DFT results

[DFT-r2SCAN] ScPd5In4 [P4/mmm, tetragonal]: bulk modulus K = 130 GPa
[DFT-r2SCAN] Y4CTe2Se [P2/m, monoclinic]: bulk modulus K = 77 GPa